Simulation summary

Compound  Symmetry  Functional  Theoretical band gap [eV]
Sn$_2$SSe$_2$Te  Imm2  HSE06  0.00